Compound	System	Method	Remark	Result
gaseous ScBr	name: scandium monobromide	r²SCAN-D4//ωB97X-D3(BJ)	not checked against measurements	anion vertical detachment energy 1.08 eV
GaN (wurtzite), Gd content 33.3% of cation sites	film orientation (0001), +2% biaxial strain, Ga32Gd16N48 simulation cell, one quasi-random structure	DFT (r2SCAN)	not checked against measurements	lattice constant a 3.481 Å; lattice constant c 5.264 Å